DFT results

| Crystal | Case | Theory | Remark | Result |
|---|---|---|---|---|
| V_O with 2 added F near the a-Al₂O₃/a-InGaZnO₄ interface | z = 6.4 Å into amorphous InGaZnO₄, with z = 0 at interface 1 | HSE06 | one site in one model; the defect moves or rebonds away from this site; a lower structure may be missing; not checked against measurements | passivation reaction energy referenced to F₂ molecules, with the Fermi level at mid-gap of amorphous InGaZnO₄ (negative = exothermic) -3.73 eV; passivation reaction energy (negative if exothermic) from 2 HF, releasing H₂, Fermi level at mid-gap of amorphous InGaZnO₄ 2.08 eV |
| Si(001) with a nitrided SiO₂ layer | Si dangling bond (backed by three Si, a model of the Pb1 centre) with added F near the interface, 0.6 angstroms inside the silicon from interface 2 | HSE06 | one site in one model; the site was built around H, so may be tight; a lower structure may be missing; not checked against measurements | defect passivation energy with chemical potentials set by F₂ molecules (Fermi energy at Si midgap, negative if exothermic) -4.91 eV; passivation reaction energy ΔEr (products minus reactants, HF source, 1/2 H₂ by-product, EF at mid-gap of Si) -2.00 eV |
| an O vacancy with added F near the interface of amorphous SiO2 on amorphous InGaZnO4 (model 2) | 2.1 Å into the amorphous InGaZnO4 from interface 2 | HSE06 | one site in one model; a lower structure may be missing; not checked against measurements | passivation reaction energy referenced to F₂ molecules, with the Fermi level at mid-gap of amorphous InGaZnO₄ (negative = exothermic) -2.39 eV; passivation reaction energy with HF as source and 1/2 H₂ as by-product, EF at mid-gap of amorphous InGaZnO₄ (negative if exothermic) 0.51 eV |